Simulation summary

Within r2SCAN, InPb₂LiO₆ (space group R3) is found to have an electron effective mass of 0.27 m_e.